* amorphous Al2O3 surface bearing 7.2 OH groups per nm², bis(acetylacetonato)dioxomolybdenum adsorbed on a full inhibitor layer of aniline (bound by aniline + OH* → C6H6N* + H2O; 4.5 per nm²), 1.11 nm² cell, gas at 10 Pa: transition-state theory on optB88-vdW//r2SCAN+rVV10 (remark: not checked against measurements; crowded by its periodic images; one patch of a glass that a learned potential made; the slab has a lower form; with estimated vibrations) log10 of the equilibrium fractional coverage by the intact molecule at 250 °C, ignoring reactions -5.3
* OH-terminated α-cristobalite SiO2(101) (single silanols, 4.9 OH/nm²), tricarbonyl(trimethylenemethane)ruthenium adsorbed on a full inhibitor layer of (dimethylamino)trimethylsilane (bound by SiMe3(NMe2) + H* → SiC3H9* + C2H7N; 2.5 per nm²), less one molecule per cell,, 1.63 nm² cell, gas at 10 Pa: transition-state theory on HSE06-D3(BJ)//r2SCAN+rVV10 (remark: not checked against measurements; with estimated vibrations) log10 of the equilibrium fractional coverage by the intact molecule at 250 °C, ignoring reactions -7.0
* β-Si3N4(0001) with 6.0 OH and 6.0 NH per nm², carrying the product of O-H* + MoCp2H2 → O-MoH(C5H5)2* + H2, H2 adsorbed, 1.50 nm² cell, gas at 10 Pa: transition-state theory on HSE06-D3(BJ)//r2SCAN+rVV10 (remark: not checked against measurements; the slab has a lower form) log10 of the equilibrium fractional coverage by the intact molecule at 250 °C, ignoring reactions -7.3
* bare (110) face of tungsten, HfCl4 adsorbed on a full inhibitor layer of 1-octanethiol (bound by OctSH → C8H17S* + ½ H2; 6.1 per nm²), 1.48 nm² cell, gas at 10 Pa: transition-state theory on rev-vdW-DF2//r2SCAN+rVV10 (remark: not checked against measurements; with estimated vibrations) log10 of the equilibrium fractional coverage by the intact molecule at 250 °C, ignoring reactions -11.0